Simulation summary

When Si-site B next to Si-site As in alpha-quartz silica [P3₂21] (charge +1, spin 1/2, about C1 symmetry, nucleus: B with 4 O at 1.38 to 1.51 Å, part of the defect, 1.49 Å from the atom with the most spin) is calculated with DFT-HSE06 (remark: HSE06, which gave the structure, may spread the hole too far; in a test radical the isotropic part was over 25% off the all-electron value), the ¹¹B isotropic HFCC is -20.5 MHz and the axial part b of the boron-11 hyperfine tensor (where A∥ = a + 2b) is -2.57 MHz.
We ran DFT-HSE06 on N-site O in h-boron nitride (at the measured lattice, charge 0, spin 1/2, about Cs symmetry, nucleus: B with 2 N at 1.47 Å and 1 O at 1.61 Å, with the most spin) (remark: in a test radical the isotropic part was over 25% off the all-electron value) and found that its ¹¹B isotropic HFCC is 343 MHz and its axial part b of the boron-11 hyperfine tensor (where A∥ = a + 2b) is 36.1 MHz.